When an F atom (in F5W; bonded to W; F-W 1.90 Å) of the adsorbed product of the step WF6 → WF5* + F* on bare (111)-oriented aluminum surface (adsorbed at an areal density of 0.91/nm²) is calculated with PBEsol ΔSCF on r2SCAN+rVV10 geometries (remark: not checked against measurements; the product may have lower forms), the F 1s binding energy shift relative to F bonded to W in gas-phase WF₆ (work function of the adsorbate-free surface added) is -5.91 eV.

When an F atom (bonded to C) of intact adsorbed CHF3 on bare m-HfO₂(001) surface (adsorbed at an areal density of 0.95/nm²) is calculated with r2SCAN ΔSCF on r2SCAN+rVV10 geometries (remark: not checked against measurements; the surface is metastable, as it has a lower form; a bond of the surface opens), the F 1s binding energy minus that of F bonded to C in gaseous CHF₃ is 0.64 eV, the F 1s binding-energy shift excluding final-state relaxation, relative to F bound to C in gaseous CHF₃ is 1.80 eV and the core-hole screening part of the F 1s CLS relative to F bonded to C in an isolated CHF₃ molecule is -1.16 eV.

When an F atom (bonded to C; one of 3 alike) of intact adsorbed CF3 on Ru(0001), with a full layer of H in fcc hollows (coverage 0.99 per nm²) is calculated with RPBE ΔSCF on r2SCAN+rVV10 geometries (remark: not checked against measurements; at best metastable, as a reacted form is lower), the F 1s binding energy shift relative to F bonded to H in gas-phase HF (work function of the adsorbate-free surface added) is -3.52 eV.

When an F atom (bonded to Ti, and to Al of the surface; one of 3 alike) of intact adsorbed TiF4 on bare, unpassivated (0001) surface of the α polymorph of Al₂O₃ (adsorbed at an areal density of 0.73/nm²) is calculated with r2SCAN ΔSCF on r2SCAN+rVV10 geometries (remark: not checked against measurements; partly dissociated, with a bond stretched by over 18%), the F 1s binding energy minus that of F bonded to Ti in gaseous TiF₄ is -1.64 eV, the F 1s binding-energy shift excluding final-state relaxation, relative to F bound to Ti in gaseous TiF₄ is -0.85 eV and the core-hole screening part of the F 1s CLS relative to F bonded to Ti in an isolated TiF₄ molecule is -0.79 eV.